Simulation summary

CaF2 in Fm-3m, Ti on Ca's site | HSE06 (remark: a charge may not be stable; this method missed its lab check) | lowest stable charge -2 e
rhombohedral Sb2Te3 in R-3m, Ta on Sb's site | HSE06 (remark: a further charge may be stable; this method missed its lab check) | lowest stable charge 0.00 e
C in Fd-3m, interstitial Fe | HSE06 (remark: a lower state may be missing; this method missed its lab check) | lowest stable charge -2 e
hexagonal lanthana in P-3m1, H-on-O substitution, substitutional site 1a, first coordination shell 6 × La and 6 × O, average site-to-neighbour distance 2.94 Å | HSE06 (remark: a further charge may be stable; this method missed its lab check) | lowest stable charge 0.00 e
ZnInGaO₄ (indium gallium zinc oxide) in R3m, Co-on-Zn substitution | HSE06 (remark: this method missed its lab check) | lowest stable charge 0.00 e
FeSi-type RuSi in P213, interstitial Ti | HSE06 (remark: a lower state may be missing; a further charge may be stable; this method missed its lab check) | lowest stable charge 0.00 e
Dy₂O₃ (dysprosia) in Ia-3, Ca-on-Dy substitution, Wyckoff 8a site, 6-fold coordinated by O, mean neighbour distance 2.28 Å | HSE06 (remark: a lower state may be missing; a further charge may be stable; not checked against measurements) | lowest stable charge -1 e
h-boron nitride, Al at an interstitial site | HSE06 (remark: a lower state may be missing; a charge may not be stable; a further charge may be stable; this method missed its lab check) | lowest stable charge -1 e
4H-SiC in P63mc, K on C's site, on the 2b site with 4 Si neighbours at a mean 1.88 Å | r²SCAN with HSE06 band edges (remark: a charge may not be stable) | lowest stable charge -2 e
ScAl7N8 in Cm, La on Al's site, an ordered alloy, on the 2a site with 4 N neighbours at a mean 1.91 Å | r²SCAN with HSE06 band edges (remark: a charge may not be stable) | lowest stable charge -1 e
wurtzite cadmium selenide in P6₃mc, Ru at an interstitial site | DD-RSH-CAM (remark: a lower state may be missing; a further charge may be stable; this method missed its lab check) | lowest stable charge 0.00 e
wurtzite cadmium sulphide in P6₃mc, Ru at an interstitial site | r²SCAN+rVV10 with HSE06 band edges (remark: a lower state may be missing) | lowest stable charge 0.00 e
zincblende GeSi in F-43m, Fe-on-Ge substitution | HSE06 (remark: a further charge may be stable; a charge may not be stable; this method missed its lab check) | lowest stable charge -2 e
2H-tungsten diselenide, Zn-on-W substitution | DD-RSH-CAM | lowest stable charge -2 e
α-silicon nitride, O at an interstitial site | DD-RSH-CAM (remark: a lower state may be missing; a further charge may be stable; this method missed its lab check) | lowest stable charge -2 e
B3 aluminum arsenide, H-on-As substitution | r²SCAN with HSE06 band edges (remark: a charge may not be stable; a further charge may be stable) | lowest stable charge -2 e
GeSi3 in P-4m2, Mn on Si's site, an ordered alloy, on the 2g site with 2 Si + 2 Ge neighbours at a mean 2.38 Å | DD-RSH-CAM (remark: this method missed its lab check) | lowest stable charge -1 e
ZB gallium(III) arsenide, Si at an interstitial site | DD-RSH-CAM (remark: a lower state may be missing; a charge may not be stable; a further charge may be stable; this method missed its lab check) | lowest stable charge -1 e
zincblende indium(III) arsenide in F-43m, B at an interstitial site | r²SCAN+rVV10 with HSE06 band edges (remark: a lower state may be missing; this method missed its lab check) | lowest stable charge 0.00 e
cubic Y2O3 in Ia-3, C on Y's site, on the 24d site with 6 O neighbours at a mean 2.28 Å | DD-RSH-CAM (remark: the carriers may be the host's own; a charge may not be stable; this method missed its lab check) | lowest stable charge -3 e
Al₇BN₈ in Cm, Ti-on-Al substitution, chemically ordered alloy, 4b site, 4 N neighbors, mean bond length 1.90 Å | r²SCAN with HSE06 band edges (remark: a charge may not be stable; the carriers may be the host's own; this method missed its lab check) | lowest stable charge -2 e
alpha-Al2O3 in R-3c, Hf on Al's site | r²SCAN with HSE06 band edges (remark: a charge may not be stable; this method missed its lab check) | lowest stable charge -2 e
2H-MoS2 in P63/mmc, interstitial C | HSE06 (remark: a lower state may be missing; a charge may not be stable; this method missed its lab check) | lowest stable charge -2 e
zincblende zinc telluride, Ge-on-Zn substitution | HSE06 (remark: a charge may not be stable; a further charge may be stable) | lowest stable charge -2 e